Within AM05+SOC, UWB4 (Cmmm) (+1% biaxial strain in the (001) plane) (remark: doubtful) is found to have a magnetic moment of 0.06 μB per atom.